CaLaPt (space group P4/mmm, No. 123) was studied in DFT-r2SCAN, where its interband part of Im ε(ω) at a photon energy of 3 eV equals 5.5 and its interband part of Im ε(ω) at a photon energy of 5 eV equals 5.8.
Pt₆CuSb (space group P4/mmm, No. 123) was studied in DFT-r2SCAN, where its interband part of Im ε(ω) at a photon energy of 0.5 eV equals 42, its interband part of Im ε(ω) at a photon energy of 0.75 eV equals 40, its interband part of Im ε(ω) at a photon energy of 1 eV equals 48, its interband part of Im ε(ω) at a photon energy of 1.25 eV equals 51, its interband part of Im ε(ω) at a photon energy of 1.5 eV equals 48 and its interband part of Im ε(ω) at a photon energy of 2 eV equals 36.